Ni2Al3 (P-3m1), interstitial I, another low site, I next to 6 Al and 4 Ni, host Al/Ni displaced off the lattice sites, 0.71 Å from the nearest ideal Al site / DFT-r2SCAN / smallest ħω of the three localized I modes in a rigid host lattice: 9 meV / energy quantum of the second-highest of the three localised iodine vibrations with the host held fixed: 14 meV / vibrational quantum hν of I in a rigid host (stiffest of three modes): 20 meV